Calculated properties

Within rev-vdW-DF2, solid Al2(NEt2)2(tBu)Cl3 (molecular crystal, space group P21/c, 4 formula units per primitive cell, hypothetical packing copied from the Ga analogue) is found to have a closest approach of aluminum and carbon atoms in different molecules of 4.31 Å.